| Compound | Symmetry | Case | Functional | Remark | Formation energy [eV per atom] |
|---|---|---|---|---|---|
| ordered HfSe1.5S0.5 | - | freestanding sheet | TPSS | doubtful: it includes the strain energy of another functional's geometry | -1.45 |
| ScIn3O6 | R3 | - | r2SCAN meta-GGA | doubtful: it includes the strain energy of another functional's geometry | -2.35 |
| Janus PtSSe | - | - | PBE+D3(BJ) | - | -0.41 |
| In2PBr | Pmn21, orthorhombic | freestanding sheet, 1 monolayer | PBE+D3(BJ) | - | -0.30 |
| ZnCdSiS4 | Imma, orthorhombic | - | r2SCAN meta-GGA | - | -0.64 |
| ordered Hf0.5Ti0.5Si2 | F222, orthorhombic | - | GGA-PBE | - | -0.51 |
| ordered Cd0.4Hg0.2Zn0.4Se | Cm, monoclinic | - | GGA-PBEsol | - | -0.50 |
| CdPbSSe | R3m, rhombohedral | - | BLYP | doubtful: it includes the strain energy of another functional's geometry | -0.60 |
| Ge3ZnO4 | Cmmm, orthorhombic | - | MACE-MPA-0 (machine-learned potential) | - | -0.90 |
| ordered InS0.5Se0.5 | Cm, monoclinic | - | PBEsol+D3 | doubtful: it includes the strain energy of another functional's geometry | -0.54 |
| matlockite-type PbFBr | - | - | DFT-LDA | doubtful: it includes the strain energy of another functional's geometry | -1.93 |
| W2MoSi6 | C222 | - | vdW-DF | doubtful: it includes the strain energy of another functional's geometry | -0.07 |
| ordered Ga0.5Al0.5Sb | Cm, monoclinic | - | PET-OMat-S (machine-learned potential) | - | 0.05 |
| NiCoGeSi | P21, monoclinic | - | WC | doubtful: it includes the strain energy of another functional's geometry | -0.36 |
| SnCuO2 | P4mm, tetragonal | - | DFT-LDA | - | -0.92 |
| IrNiSi2 | Pmn21, orthorhombic | - | GGA-PBEsol | - | -0.68 |